DFT results

According to HSE06 ΔSCF on r2SCAN+rVV10 geometries, a surface F atom (bonded to 2 Al; 1.3 Å below the surface's top heavy atom; one of 2 alike) of non-crystalline Al₂O₃ carrying 7.2 fluorine atoms per nm² of surface (remark: its lab check passed, but had no case like this; one small patch, and a learned potential made the glass; the surface is metastable, as it has a lower form) has a F 1s ionization potential (IP, relative to vacuum, aligned to one experimental line) of 693.26 eV.

At the PBEsol ΔSCF on r2SCAN+rVV10 geometries level, an F atom (in F2Hf; bonded to Hf; one of 2 alike) of reacted HfF4 (split into F2Hf (on O) and 2 × F (on Si)) on dried amorphous SiO2, with strained, exposed Si and 1.4 free OH per nm² (coverage 0.69 per nm²) (remark: its lab check passed, but had no case like this; one small patch, and a learned potential made the glass; the surface is metastable, as it has a lower form; other products may be lower) shows a F 1s BE (vs. E_vac of the adsorbate-free surface, one-point calibration to experiment) of 690.92 eV.

According to r2SCAN ΔSCF on r2SCAN+rVV10 geometries, an F atom (bonded to Ta; F-Ta 1.87 Å) of intact adsorbed TaF5 on clean RuAl(110) (1.00 nm⁻² coverage) (remark: its lab check passed, but had no case like this) has a F 1s core-electron binding energy (CEBE) from EF on a scale anchored to one measured line of 684.75 eV.

At the r2SCAN ΔSCF on r2SCAN+rVV10 geometries level, an F atom (bonded to Hf; accepting an H bond from O) of intact adsorbed HfF4 on amorphous HfO2 with 6.7 OH per nm² (coverage 0.84 per nm²) (remark: its lab check passed, but had no case like this; one small patch, and a learned potential made the glass) shows a F 1s BE (vs. E_vac of the adsorbate-free surface, one-point calibration to experiment) of 689.31 eV.

According to RPBE ΔSCF on r2SCAN+rVV10 geometries, an F atom (bonded to W, and to Ir of the surface; one of 2 alike) of intact adsorbed WF6 on Ir(111) with a quarter monolayer of O adsorbed at fcc hollows in a (2×2) pattern (0.98 nm⁻² coverage) (remark: its lab check passed, but had no case like this; partly dissociated, with a bond stretched by over 18%; a bond of the surface opens) has a F 1s core-electron binding energy (CEBE) from EF on a scale anchored to one measured line of 683.13 eV.

According to PBEsol ΔSCF on r2SCAN+rVV10 geometries, an F atom (bonded to B; accepting an H bond from O; one of 3 alike) of intact adsorbed BF3 on O-terminated TiN(111) (1 ML of O on the sites of the next N layer, with H on one third of the O atoms) (1.08 nm⁻² coverage) (remark: its lab check passed, but had no case like this; an idealized termination) has a F 1s core-electron binding energy (CEBE) from EF on a scale anchored to one measured line of 686.16 eV.

According to r2SCAN ΔSCF on r2SCAN+rVV10 geometries, an F atom (bonded to Si of the surface; one of 3 alike) of reacted SF4 (split into FS (on Si) and 3 × F (on Si)) on bare Si(100) slab with p(2×2) dimer buckling (0.85 nm⁻² coverage) (remark: its lab check passed, but had no case like this; other products may be lower) has a F 1s BE (vs. E_vac of the adsorbate-free surface, one-point calibration to experiment) of 690.39 eV.

At the PBEsol ΔSCF on r2SCAN+rVV10 geometries level, an F atom (bonded to Si of the surface) of reacted F2 (split into F (on N) and F (on Si)) on β-Si3N4(0001) with 6.0 F and 6.0 NH per nm² (0.67 nm⁻² coverage) (remark: its lab check passed, but had no case like this; other products may be lower) shows a F 1s BE (vs. E_vac of the adsorbate-free surface, one-point calibration to experiment) of 691.36 eV.

According to PBEsol ΔSCF on r2SCAN+rVV10 geometries, an F atom (in a molecule with no bond to the surface; bonded to Cl; 2.0 Å above the adsorbate-free surface's top heavy atom) of intact adsorbed ClF3 on clean amorphous InGaZnO₄ (0.86 nm⁻² coverage) (remark: its lab check passed, but had no case like this; one small patch, and a learned potential made the glass; partly dissociated, with a bond stretched by over 18%; at best metastable, as a reacted form is lower; less sure, as electrons probably drifted into a level that the hole pulls down; a charge-transfer final state, so the main line may lie higher) has a F 1s BE (vs. E_vac of the adsorbate-free surface, one-point calibration to experiment) of 690.64 eV.

According to r2SCAN ΔSCF on r2SCAN+rVV10 geometries, an F atom (in FN; bonded to N) of reacted NF3 (split into FN (on Ru) and 2 × F (on Ru)) on Ru(0001), with a quarter layer of O in hcp hollows (2×2) (coverage 0.99 per nm²) (remark: its lab check passed, but had no case like this; other products may be lower) has a F 1s core-electron binding energy (CEBE) from EF on a scale anchored to one measured line of 684.14 eV.

According to HSE06 ΔSCF on r2SCAN+rVV10 geometries, a surface F atom (bonded to 3 Zn; level with the surface's top heavy atom; one of 6 alike) of fluorinated wurtzite ZnO(0001), with 5.6 bridging F per nm² (remark: its lab check passed, but had no case like this; the slab has an unscreened polarization field) has a F 1s ionization potential (IP, relative to vacuum, aligned to one experimental line) of 689.35 eV.

According to r2SCAN ΔSCF on r2SCAN+rVV10 geometries, an F atom (bonded to B, and to Ti of the surface; one of 2 alike) of intact adsorbed BF3 on clean (001)-oriented C54 TiSi₂ surface (0.64 nm⁻² coverage) (remark: its lab check passed, but had no case like this; the thin slab distorts; the surface is metastable, as it has a lower form) has a F 1s core-electron binding energy (CEBE) from EF on a scale anchored to one measured line of 686.17 eV.

At the r2SCAN ΔSCF on r2SCAN+rVV10 geometries level, an F atom (bonded to Si of the surface) of adsorbed atomic F on clean NiSi(010) surface (indexed in Pnma with b as the shortest axis) (0.89 nm⁻² coverage) (remark: its lab check passed, but had no case like this; the thin slab distorts; the surface is metastable, as it has a lower form) shows a F 1s core-electron binding energy (CEBE) from EF on a scale anchored to one measured line of 685.08 eV.

According to PBEsol ΔSCF on r2SCAN+rVV10 geometries, an F atom (bonded to S; F-S 1.66 Å; one of 2 alike) of gaseous sulfur tetrafluoride (SF4) (isolated gas-phase molecule) has a F 1s ionization potential (IP, relative to vacuum, aligned to one experimental line) of 692.81 eV and a F 1s XPS chemical shift referenced to the F atom bonded to H in the free HF molecule of -1.50 eV.

At the HSE06 ΔSCF on r2SCAN+rVV10 geometries level, an F atom (in CHF2; bonded to C; one of 2 alike) of reacted CF2 (turned into CHF2 (with H from the slab, on Si)) on 4H-SiC(0001) with a full monolayer of hydrogen atop the surface silicon atoms (1.02 nm⁻² coverage) (remark: other products may be lower) shows a F 1s BE (vs. E_vac of the adsorbate-free surface, one-point calibration to experiment) of 691.53 eV.

At the HSE06 ΔSCF on r2SCAN+rVV10 geometries level, an F atom (in C4F6; bonded to C; F-C 1.34 Å; one of 3 alike) of reacted hexafluorobutadiene (inserted into a surface Ge-Si bond) on Si₀.₅Ge₀.₅(100)-(2×1):H with one H per dimer atom (0.82 nm⁻² coverage) (remark: its lab check passed, but had no case like this; one random arrangement of the alloy; other products may be lower) shows a F 1s BE (vs. E_vac of the adsorbate-free surface, one-point calibration to experiment) of 691.97 eV.